Within DD-r²SCANH with spin-orbit coupling, Sc$_{2}$GeO$_{5}$ (space group #15) is found to have a calculated electronic band gap of 7.6 eV. DyZnPO (space group #166) was studied in HSE06 (remark: 4f levels left out), where its calculated electronic band gap equals 2.0 eV. Al8Ge7SiO28 (space group P1) was studied in HSE06, where its calculated electronic band gap equals 5.8 eV. CdInSbTe (space group #25) was studied in r²SCAN+rVV10, where its calculated electronic band gap equals 0.3 eV. Within HSE06, K$_{6}$MnTe$_{4}$ (space group #186) is found to have a calculated electronic band gap of 2.5 eV. Within HSE06, defect chalcopyrite ZnIn$_{2}$Te$_{4}$ is found to have a calculated electronic band gap of 1.7 eV. Measurements on it find a band gap of 1.4 eV (indirect, photoconductivity). La$_{15}$Ni$_{8}$O$_{32}$ (space group #8) was studied in r2SCAN, where its calculated electronic band gap equals 0.0 eV. Within HSE06, IrAl$_{15}$Bi$_{8}$As$_{8}$ (space group #5) is found to have a calculated electronic band gap of 0.4 eV. ZnBe3Se4 (space group P-43m) (start: r²SCAN) was studied in GW (G₀W₀@r²SCAN), where its calculated electronic band gap equals 4.2 eV. Within HSE06, BiInO$_{2}$ (space group #194) is found to have a calculated electronic band gap of 0.0 eV. Within r²SCANh, Zn$_{2}$GeSiP$_{4}$ (space group #82) is found to have a calculated electronic band gap of 1.9 eV. MgHg12Cd11O24 (space group C2/m) was studied in r²SCANh, where its calculated electronic band gap equals 1.9 eV. Within r2SCAN, Au$_{2}$CdSn (space group #11) is found to have a calculated electronic band gap of 0.0 eV. Within HSE06, Ga3SbTe3 (space group Cm) is found to have a calculated electronic band gap of 0.7 eV. Mg2CdTeO6 (space group R3) was studied in HSE06, where its calculated electronic band gap equals 3.8 eV. Within r²SCAN+rVV10, CuIn$_{3}$As$_{2}$Se$_{2}$ (space group #35) is found to have a calculated electronic band gap of 0.0 eV.